First-principles data

Calculations on Br2F2Ru in Cmmm with rVV10 (remark: not the ground state) yield an incompressibility of 24 GPa. With DFT (r2SCAN), we obtain for Al2MnTa in P4/mmm (same cell size and shape as VMnAl2) (remark: doubtful) an incompressibility of 184 GPa. Calculations on Co3NiPd2Pt2 in I-4m2 with PET-OMat-S (machine-learned potential) yield an incompressibility of 162 GPa. With DFT (r2SCAN), we obtain for Al5As4Ga3P4 in Cm an incompressibility of 74 GPa. With DFT (r2SCAN), we obtain for CuGa2MnRh2Ti2 in P-4m2 an incompressibility of 196 GPa. With PET-OMat-S (machine-learned potential), we obtain for TaTiW2 in P42/mmc an incompressibility of 203 GPa. With DFT (r2SCAN), we obtain for C2InSnTi4 in P-6m2 an incompressibility of 142 GPa. With EAM (force field), we obtain for CoNi2Pt in I-4m2 an incompressibility of 201 GPa. With DFT (r2SCAN), we obtain for GdPdGe in P-62m an incompressibility of 108 GPa. Calculations on As3In4P in Amm2 with DFT (r2SCAN) yield an incompressibility of 60 GPa. With SevenNet-0 (machine-learned potential), we obtain for MgNi5 in Cmmm an incompressibility of 156 GPa. Calculations on AlHf2Zn in Pmmm with GAM yield an incompressibility of 116 GPa. Calculations on Bi2InZn2 in I4/mmm with DFT-PBEsol yield an incompressibility of 40 GPa. Calculations on Cd2HgS2Te in P3m1 with Stillinger-Weber (force field) yield an incompressibility of 54 GPa. With MACE-MPA-0 (machine-learned potential), we obtain for CGe7Si6 in R3m an incompressibility of 75 GPa. Calculations on LiRuSiV in F-43m with DFT (r2SCAN) yield an incompressibility of 190 GPa. Calculations on CoSiTa in R-3m with DFT-PBEsol yield an incompressibility of 196 GPa. With PET-OMat-S (machine-learned potential), we obtain for Ba4Br10Pb in I4/m an incompressibility of 25 GPa. With MACE-MPA-0 (machine-learned potential), we obtain for Ga3Rh4Sc in R-3m an incompressibility of 181 GPa. Calculations on CoMo4Rh in F-43m (same cell size and shape as Cr4CoRh) with SevenNet-l3i5 (machine-learned potential) yield an incompressibility of 846 GPa. With PET-OMat-S (machine-learned potential), we obtain for Zr3Nb3Ir2 in Pmm2 (on the lattice of Ti3Nb3Ir2) an incompressibility of 269 GPa. With EAM (force field), we obtain for CoPtNi4 in Pm an incompressibility of 192 GPa. With DFT (r2SCAN), we obtain for SrMnAl3 in Pm-3m an incompressibility of 75 GPa. Calculations on Au2HgSe3SiTe in Cm with PET-MAD-S 1.6 (machine-learned potential) (remark: doubtful: it relaxed to a cell whose proportions differ from the given one's by over 8%) yield an incompressibility of 26 GPa.